Simulation summary

r2SCAN+rVV10 predicts that the reaction MoF6 → MoF5* + F* at a full inhibitor layer of bis(dimethylamino)dimethylsilane (bound by SiMe2(NMe2)2 + H* → SiC4H12N* + C2H7N; 2.1 per nm²) on a-SiO2 (4.1 OH/nm²) (1.45 nm² surface unit cell) (remark: one patch of a glass that a learned potential made; the slab has a lower form) has a Bader charge of the reacting Si atom at the transition state of 3.34 e, a Bader charge of the reacting O atom at the transition state of -1.13 e, a Bader charge of the reacting Mo atom at the transition state of 3.12 e and a Bader charge of the reacting F atom at the transition state of -0.82 e.
HSE06 on r2SCAN geometries predicts that an O atom (bonded to 2 In and 2 Ga; 3.32 Å from the defect) at an O vacancy (charge 0; the missing O was bonded to 2 In and 1 Zn; nearest metals Zn at 1.7 Å, In at 1.8 Å, In at 2.3 Å, Ga at 3.2 Å and Ga at 3.2 Å) in amorphous InGaZnO4 generated with a cooling rate of 270 K/ps (remark: such values missed their lab check; a learned potential made the glass) has a C_Q (e²qQ/h) of ¹⁷O of 3.53 MHz.
HISS + one-dimensional multiphonon theory with HSE06 coupling gives oxygen-site tellurium in m-hafnia (O site in a shell of 3 Hf, mean radius 2.08 Å, charge states +2 and +1 with net moments of 0 μB and 1 μB respectively) (remark: it has rearranged away from the named sites; one charge is never the lowest (negative U); from an extrapolated curve; other routes probably dominate; depends on where the coupling is taken; such values missed their lab check badly, and real capture can be far faster) a direct nonradiative multiphonon electron capture cross section at room temperature, initial charge state +2 of 9.7e-20 cm².
RPBE//rev-vdW-DF2 gives CH3CH2CH3/RhAl(110) with mixed Al/Rh termination (remark: the same calculation in rev-vdW-DF2 missed its lab check) a ΔE_ads (negative for stable adsorption) of 0.19 eV and a formation energy (reference species: CH4(g), H2(g)) of 1.79 eV.
rev-vdW-DF2 gives the reaction SiHCl* → SiH* + Cl* on Ru(0001) (remark: not checked against measurements) a reaction energy with each species adsorbed separately of -0.48 eV.
r2SCAN+rVV10 predicts that the removal of one surface atom as MoCl5(g) on clean Mo(110) surface after uptake of 14.3 Cl atoms/nm² (surface unit cell of 0.84 nm²) (remark: not checked against measurements; a rebuilt layer, which a real surface needn't reach; an upper bound) has a ΔE_removal at the most favorable site found, with any ligands drawn from the surface of 1.34 eV.
PBEsol on rescaled r2SCAN geometries (VASP) gives V on Si's site at the triple Shockley stacking fault (5,3) on (0001) in SiC (P63mc) (4H polytype, Zhdanov numbers counted towards the Si face, charge +1, relative to its cubic site in the bulk on the polar fault's lower-energy side) (remark: not checked against measurements; uncertain by about 0.01 eV from the potential step across the fault) an E_site (cubic stacking, 0.9 Å from the fault midplane toward the anion face) of 0.114 eV, a site energy at 1.6 Å from the fault center toward the cation face (hexagonal stacking) of 0.167 eV and an E_site (cubic stacking, 3.5 Å from the fault midplane toward the anion face) of 0.056 eV.
r2SCAN+rVV10 gives the reaction Si-H* + aniline → Si-NHPh* + H2 on silicon (100) surface, 2×1 dimer reconstruction, with one hydrogen atom on each dimer atom (1.18 nm² surface unit cell) a H-H separation at the saddle point (bond formed in the reaction) of 1.48 angstrom, a d_TS(N–Si) of the bond formed in the reaction of 1.92 angstrom, a d_TS(Si–H) of the bond cleaved in the reaction of 2.23 angstrom, a d_TS(N–H) of the bond cleaved in the reaction of 1.08 angstrom and a lower bound on the imaginary frequency of the transition state of 374 1/cm.
one-shot HSE06 on r2SCAN+rVV10 orbitals and geometries predicts that a slab model of the orthorhombic Pca21 ZrO2 (001) surface (free-standing, 6 cation layers) (polar axis along c, N-for-O substitution on the positive face and H⁺ adsorption on the negative face, 1 of each per 27 Å² cell) (remark: this method missed its lab check; sensitive to the arrangement of H; the k-mesh can miss a band edge) has an IP (bulk VBM, P⁺ surface) of 8.86 eV and a bulk-referenced ionization potential of the negatively polarized surface of 7.52 eV.
LAK on r2SCAN geometries predicts that an O atom (bonded to 3 In and 1 Zn; 1.64 Å from the defect) at interstitial H (charge -1; as a hydroxyl; nearest metals In at 2.5 Å, In at 2.6 Å, Zn at 2.6 Å, Zn at 2.7 Å and In at 2.9 Å) in a-In–Ga–Zn–O with cation ratio In:Ga:Zn = 5:1:6 (remark: such values missed their lab check; a learned potential made the glass; it may ionize in a larger cell; metals trap two of the electrons, and in HSE06 such forms are almost never as stable as charge +1; includes a lasting rearrangement of the glass) has a C_Q (e²qQ/h) of ¹⁷O of -1.43 MHz.
rev-vdW-DF2 predicts that the reaction WO(Cp)* → W(Cp)* + O* on W(110) (remark: this method missed its lab check; the barrier may be too low, as DFT didn't follow the whole path) has an energy barrier for the surface reaction from the adsorbed initial state of 0.86 eV.
HSE06-D3//r2SCAN+rVV10 gives NH3 adsorbate on a bare β-Ga2O3(010) slab (coverage 0.73 × 10¹⁴ cm⁻², molecular state) (remark: the surface is metastable, as it has a lower form) a binding energy to the surface (negative if bound) of -1.96 eV.
r2SCAN ΔSCF on r2SCAN+rVV10 geometries gives a surface Ru atom (bonded to H, 6 Al and 4 Ru; level with the adsorbate-free surface's top heavy atom; one of 2 alike) beside reacted B2H6 (split into B2H4 (on Ru) and 2 × H (on Ru)) on bare, unpassivated (110) RuAl (surface coverage 1.00 nm⁻²) (remark: its lab check passed, but had no case like this; other products may be lower) a Ru 3d5/2 binding energy shift relative to the substrate peak of -0.07 eV, a ΔBE_initial(Ru 3d5/2) vs. substrate peak of -0.04 eV and a final-state contribution to the Ru 3d5/2 core-level shift relative to the substrate peak of -0.03 eV.
transition-state theory on HSE06-D3(BJ)//r2SCAN+rVV10 gives MoCl5 adsorbed on a full inhibitor layer of dichlorodimethylsilane (bound by SiMe2Cl2 + H* → SiC2H6Cl* + HCl; 3.6 per nm²), less one molecule per cell, on a-Al2O3 (7.2 OH/nm²) (1.11 nm² surface unit cell) (remark: not checked against measurements; one patch of a glass that a learned potential made; the slab has a lower form; with estimated vibrations) an Arrhenius activation energy of molecular desorption at 400 °C of 0.72 eV, a log10 of the molecular desorption rate constant in s⁻¹ at 250 °C of 9.6, a log10 of the molecular desorption rate constant in s⁻¹ at 400 °C of 11.2 and a log10 of the molecular desorption rate constant in s⁻¹ at 550 °C of 12.1.
optB88-vdW//rev-vdW-DF2 gives the reaction SiIN(CH3)2* → SiN(CH3)2* + I* on Si-terminated C49-TiSi2(021) (axes a < c < b) (remark: not checked against measurements) a reaction energy with each species adsorbed separately of -0.53 eV.
HSE06 (partly with r2SCAN force constants) + T-matrix and Boltzmann transport predicts that nitrogen-site arsenic in w-aluminum nitride (defect conc. 1E20/cm3, q = +2, 2 unpaired e⁻, excl. free-carrier scattering) (remark: the same calculation in r2SCAN missed its lab check on dopants that give free carriers; the defect's scattering is probably a little low; leaves out scattering by the defect's spin or reorientation; rough, as its electronic state depends on the k-points) has a κ_L (⊥ c, 300 K) of 76.3 W/mK and a κ_L ∥ c at room temperature of 90.7 W/mK.
transition-state theory on optB88-vdW//r2SCAN+rVV10 gives the reaction O-[C4H12NSi]* + Ru(EtCp)2 → O-Ru(EtCp)* + [C4H12NSi]EtCp (Ru(EtCp)2 = bis(ethylcyclopentadienyl)ruthenium) at a full inhibitor layer of bis(dimethylamino)dimethylsilane (bound by SiMe2(NMe2)2 + H* → SiC4H12N* + C2H7N; 2.0 per nm²) on β-Si3N4(0001) with mixed OH/NH termination (6.0 and 6.0 groups per nm², respectively) (10 Pa gas pressure, 1.50 nm² cell) (remark: not checked against measurements; from a constrained structure, not a true saddle; the slab has a lower form; with estimated vibrations) a log10 k_fwd (k_fwd in s⁻¹, adsorbed reactant) at 250 °C of -65.5.